Computed values

a-Zn2SiO4, reaction Si-O + CH3OH → Si-OCH3 + H-O of one molecule with one Si-O bond, first-order saddle point, one 1.66 Å bond chosen as representative, attacked Si (4 O), leaving O (2 Si, 1 Zn, at 120° and 121° to the bond) by r2SCAN+rVV10 (remark: a learned potential made the glass; other bonds change too; a higher saddle may lie on the way) => imaginary wavenumber ν̃‡ with the spectator glass atoms fixed 343 cm^-1, distance of the departing oxygen atom from the attacked silicon atom 2.29 Å, Si···O separation of the attacked centre and the guest molecule's O 1.80 Å, O(molecule)–H(transferred) distance 1.02 Å, O···H distance (leaving atom to transferred atom) 1.58 Å
a-Si4O5N2, reaction Si-N + HCl → Si-Cl + H-N of one molecule with one Si-N bond, in the transition-state structure for one 1.62 Å bond of the attacked SiN4 unit, selected for a low-energy TS, the leaving N bridging 2 Si at an angle of 142° by r2SCAN+rVV10 (remark: a learned potential made the glass; the attacked bond doesn't fully break) => imaginary wavenumber ν̃‡ with the spectator glass atoms fixed 155 cm^-1, distance of the departing nitrogen atom from the attacked silicon atom 1.65 Å, Si···Cl separation of the attacked centre and the guest molecule's Cl 3.18 Å, Cl(molecule)–H(transferred) distance 1.43 Å, N···H distance (leaving atom to transferred atom) 1.54 Å
a-GeSe, reaction Ge-Ge + HF → Ge-F + H-Ge of one molecule with one Ge-Ge bond, transition state at a representative Ge–Ge bond (2.53 Å), attacked Ge environment 2 Se + 2 Ge, leaving Ge environment 2 Se + 2 Ge at 95°, 108° and 139° to the bond by r2SCAN+rVV10 (remark: a learned potential made the glass) => imaginary wavenumber ν̃‡ with the spectator glass atoms fixed 1072 cm^-1, Ge–Ge distance between the attacked center and the leaving atom 3.01 Å, Ge···F separation of the attacked centre and the guest molecule's F 2.12 Å, F(molecule)–H(transferred) distance 1.39 Å, Ge···H distance (leaving atom to transferred atom) 1.75 Å
CH2-bridged OSG (SiCOH) with CH2 at 25% of the bridging sites (modeled as Si32C16O48H32), reaction Si-C + CH3OH → Si-OCH3 + H-C of one molecule with one Si-C bond, saddle-point configuration for scission of one 1.86 Å bond selected as typical, 2 O and 2 C on the attacked Si, 2 H and 2 Si on the outgoing C, whose other bonds start at 108°, 110° and 118° to it by r2SCAN+rVV10 (remark: the glass is a bond-switching model) => imaginary wavenumber ν̃‡ with the spectator glass atoms fixed 958 cm^-1, distance of the departing carbon atom from the attacked silicon atom 2.30 Å, Si···O separation of the attacked centre and the guest molecule's O 1.90 Å, O(molecule)–H(transferred) distance 1.27 Å, C···H distance (leaving atom to transferred atom) 1.31 Å
H-free amorphous silicon oxycarbide with 9 at.% C (Si42C10O64 model), reaction Si-C + CH3OH → Si-OCH3 + H-C of one molecule with one Si-C bond, at one 1.92 Å bond picked as typical, with the attacked Si bonded to 2 O and 2 C, and the leaving C to 4 Si at angles of 100°, 110° and 113° to the bond, at the transition state by r2SCAN+rVV10 (remark: the glass is a bond-switching model) => imaginary wavenumber ν̃‡ with the spectator glass atoms fixed 668 cm^-1, distance of the departing carbon atom from the attacked silicon atom 2.34 Å, Si···O separation of the attacked centre and the guest molecule's O 1.71 Å, O(molecule)–H(transferred) distance 1.34 Å, C···H distance (leaving atom to transferred atom) 1.25 Å
a-Si:H with C_H = 10 at.% (simulation cell: H12Si108), reaction Si-Si + HCl → Si-Cl + H-Si of one molecule with one Si-Si bond, at one 2.29 Å bond picked as typical, with the attacked Si bonded to 1 H and 3 Si, and the leaving Si to 4 Si at angles of 103°, 113° and 123° to the bond, at the transition state by r2SCAN+rVV10 (remark: a learned potential made the glass; the attacked bond doesn't fully break) => imaginary wavenumber ν̃‡ with the spectator glass atoms fixed 629 cm^-1, Si–Si distance between the attacked center and the leaving atom 2.41 Å, Si···Cl separation of the attacked centre and the guest molecule's Cl 2.74 Å, Cl(molecule)–H(transferred) distance 1.66 Å, Si···H distance (leaving atom to transferred atom) 1.78 Å
Si28B6P4O75 glass (a borophosphosilicate with Si, B and P in the atomic proportions 14:3:2), reaction P-O + CH3OH → P-OCH3 + H-O of one molecule with one P-O bond, transition state of attack on P bonded to 4 O at one representative 1.59 Å bond, leaving O bonded to 1 P and 1 Si, 129° bond angle at that O by r2SCAN+rVV10 (remark: the glass is a bond-switching model; other bonds change too; the highest of 3 saddles; the H passes by way of another atom; a higher saddle may lie on the way) => imaginary wavenumber ν̃‡ with the spectator glass atoms fixed 197 cm^-1, distance of the departing oxygen atom from the attacked phosphorus atom 2.36 Å, P···O separation of the attacked centre and the guest molecule's O 1.56 Å, O(molecule)–H(transferred) distance 3.27 Å, O···H distance (leaving atom to transferred atom) 1.55 Å
hydrogenated amorphous silicon carbide (a-SiC:H, 42 at.% H, Si40C44H60 cell), reaction Si-C + CH3OH → Si-OCH3 + H-C of one molecule with one Si-C bond, at one 1.91 Å bond picked for a low transition state, with the attacked Si bonded to 1 H and 3 C, and the leaving C to 1 H and 3 Si at angles of 101°, 103° and 131° to the bond, at the transition state by r2SCAN+rVV10 (remark: the glass is a bond-switching model) => imaginary wavenumber ν̃‡ with the spectator glass atoms fixed 173 cm^-1, distance of the departing carbon atom from the attacked silicon atom 2.76 Å, Si···O separation of the attacked centre and the guest molecule's O 1.87 Å, O(molecule)–H(transferred) distance 1.00 Å, C···H distance (leaving atom to transferred atom) 1.90 Å
a-As2Se3, reaction As-Se + H2 → As-H + H-Se of one molecule with one As-Se bond, at the transition state, at one 2.52 Å As–Se bond picked for a low product, with the attacked As bonded to 3 Se, and the leaving Se to 2 As at 87° to the bond by r2SCAN+rVV10 (remark: a learned potential made the glass) => imaginary wavenumber ν̃‡ with the spectator glass atoms fixed 1056 cm^-1, distance of the departing selenium atom from the attacked arsenic atom 2.83 Å, As···H separation of the attacked centre and the guest molecule's attacking atom 1.80 Å, H–H separation between the attacking and transferring atoms of the molecule 1.07 Å, Se···H distance (leaving atom to transferred atom) 1.74 Å
a-InGaZnO4, reaction In-O + NH3 → In-NH2 + H-O of one molecule with one In-O bond, at one 2.27 Å bond picked for a low product, with the attacked In bonded to 5 O, and the leaving O to 1 Ga, 2 Zn and 1 In at angles of 90°, 95° and 118° to the bond, at the transition state by r2SCAN+rVV10 (remark: a learned potential made the glass; other bonds change too; the attacked bond doesn't fully break) => imaginary wavenumber ν̃‡ with the spectator glass atoms fixed 1118 cm^-1, distance of the departing oxygen atom from the attacked indium atom 3.04 Å, In···N separation of the attacked centre and the guest molecule's N 2.12 Å, N(molecule)–H(transferred) distance 1.39 Å, O···H distance (leaving atom to transferred atom) 1.19 Å
a-La2Si2O7, reaction La-O + NH3 → La-NH2 + H-O of one molecule with one La-O bond, at the barrier top, for one 2.36 Å bond chosen for a low TS, joining the attacked La (7 O neighbours) and the leaving O (3 La neighbours, at 109° and 110° to the bond) by r2SCAN+rVV10 (remark: a learned potential made the glass; other bonds change too; the attacked bond doesn't fully break) => imaginary wavenumber ν̃‡ with the spectator glass atoms fixed 860 cm^-1, distance of the departing oxygen atom from the attacked lanthanum atom 2.73 Å, La···N separation of the attacked centre and the guest molecule's N 2.45 Å, N(molecule)–H(transferred) distance 1.30 Å, O···H distance (leaving atom to transferred atom) 1.21 Å
amorphous ZnSnO3, reaction Zn-O + H2O → Zn-OH + H-O of one molecule with one Zn-O bond, at one 2.06 Å bond picked as typical, with the attacked Zn bonded to 5 O, and the leaving O to 2 Sn and 2 Zn at angles of 104°, 109° and 110° to the bond, at the transition state by r2SCAN+rVV10 (remark: a learned potential made the glass; other bonds change too; the highest of 2 saddles; the H passes by way of another atom; a higher saddle may lie on the way) => imaginary wavenumber ν̃‡ with the spectator glass atoms fixed 245 cm^-1, distance of the departing oxygen atom from the attacked zinc atom 2.51 Å, Zn···O separation of the attacked centre and the guest molecule's O 2.13 Å, O(molecule)–H(transferred) distance 1.55 Å, O···H distance (leaving atom to transferred atom) 1.03 Å